We ran GGA-PBEsol on the (110) facet of osbornite (TiN) (8.9 Å film) and found that its surface formation energy is 2.95 J m⁻².
We ran r²SCAN on the (010) surface of WNb [Cmmm] (9.1 Å film) (remark: doubtful: it includes the strain energy of another functional's geometry) and found that its surface formation energy is 2.78 J m⁻².
We ran GGA-PBEsol on the (10-10) facet of PdCo [R-3m, No. 166] (5.3 Å film) and found that its surface formation energy is 2.06 J m⁻².
We ran PET-OMat-S (machine-learned potential) on the (010) facet of NbTiHfN3 [Imm2, No. 44] (8.7 Å film) and found that its surface formation energy is 1.14 J m⁻².
We ran PET-OMat-S (machine-learned potential) on the (11-20) surface of BeGeAs2 [R3m] (9.7 Å film) and found that its surface formation energy is 0.71 J m⁻².
We ran GGA-PBE on the (0001) surface of ilmenite CdSnO3 [R-3] (14.8 Å film) (remark: doubtful: it includes the strain energy of another functional's geometry) and found that its surface formation energy is 0.67 J m⁻².
We ran MACE-MPA-0 (machine-learned potential) on the (110) surface of BN [F-43m] (5.1 Å film) and found that its surface formation energy is 2.63 J m⁻².
When the (001) facet of CuAg [P4/nmm, No. 129] (14.3 Å film) is calculated with r²SCAN, the surface formation energy is 1.02 J m⁻².